We ran HSE06 on the (110) surface plane of PtCaP (Pmc2_1, orthorhombic) (d_slab = 11.5 Å) (remark: doubtful: it includes the strain energy of another functional's geometry) and found that its surface energy is 1.38 J/m².